Computed values

crystal & case & functional & remark & result \\
\hline
the reaction Si2Cl6* → 2 SiCl3* on Si-terminated NiSi2(111) precovered with 15.6 Ni per nm² & 1.15 nm² cell & rev-vdW-DF2 & this method missed its lab check on clean surfaces' barriers; only an estimate, as no saddle converged; it binds differently on the clean surface; the clean surface's value is doubtful; further bonds break past the saddle & transition-state energy relative to that on the clean surface, both referenced to the gas phase -1.35 eV \\
m-HfO2 & Ta_Hf–N_i pair, charge 0, on the O site with 3 Hf at 2.04 to 2.14 Å, atom: Ta with 7 O at 1.99 to 2.30 Å and 1 N at 2.04 Å, part of the defect & PBEsol ΔSCF on r²SCAN geometries & such values missed their lab check, which had only other elements; the frozen core may make Ta's shifts 10 to 20% too large & Ta 4f core-level binding energy shift relative to substitutional Ta on the Hf site in charge state +1 -0.71 eV \\
Ru(10-10) with 9.8 O per nm² on its terrace & etch step *RuO + *O → RuO2(g) (the Ru is an adatom, and takes O from the terrace), 0.92 nm² cell & RPBE//r²SCAN+rVV10 & not checked against measurements; a structure isn't fully relaxed; its electronic state is in doubt; r2SCAN+rVV10's magnetism here may be an artefact; the open-shell product is less sure & desorption energy of the volatile product 1.08 eV; negative of the adsorption energy of the gaseous product in its most stable adsorbed form found 2.47 eV \\
InN & Au_In center & r²SCAN & the spin is unsure & number of unpaired spins in charge state +2 0.0; number of unpaired spins in charge state +1 3; local magnetic moment on the Au atom in charge state +1, within its PAW sphere 0.73 μB \\